Calculated properties

At the r2SCAN+rVV10 level, ordered CdS0.5Se0.5 [Amm2, #38] shows a D_calc of 5.992 g/cm3, an average nearest-neighbour interatomic distance of 2.680 Å, an a of 3.872 Å, a unit cell dimension b of 3.806 Å, a unit cell dimension c of 12.63 Å and a mean bond length between the Cd site and its 5 nearest neighbours of 2.734 Å. According to PBE, Be2NiInAl2 [Pm] (at 12 GPa) has a D_calc of 5.089 g/cm3.